compound	case	theory	remark	work function shift ΔΦ on coating [eV]
bare (110) surface of RuAl	ordered monolayer of the sulfonic acid C10H5F17O3S (R-SO3H → RSO3* + ½ H2, R = 1H,1H,2H,2H-perfluorodecyl), 2.28 molecules per nm², 2 per cell	rev-vdW-DF2	this kind of calculation missed its lab check; r2SCAN+rVV10's magnetism here may be an artefact; such changes were mostly too negative	-0.29
bare W(110)	ordered monolayer of the thiol C18H38S (R-SH → RS* + ½ H2, R = octadecyl), 4.72 molecules per nm², 1 per cell	rev-vdW-DF2	this kind of calculation missed its lab check; such changes were mostly too negative	-2.16